At the HSEsol level, the GeY (100) surface (#62) (3.9 Å film) shows a work function of 2.71 eV.